## orthorhombic zinc silicate (Pbam), (010) face, 14.1 Å slab
PBE results
electron affinity χ: 3.71 eV